DFT results

1T-TiTe2 in No. 164, neutral interstitial hydrogen, 27-atom cell
functional: r2SCAN+D3(BJ)
largest shift of a host atom: 0.322 Å